Compound; Functional; γ [J m⁻²]; Surface-clearing potential [eV]; Distance to the nearest phase boundary [eV]; Energy of the segregated relative to the unsegregated state [eV]
(001) surface of Ga-containing Si at +0.5% strain and a relative Al chemical potential of −0.4 eV; r2SCAN meta-GGA; 1.41; -0.458; 0.058; -1.35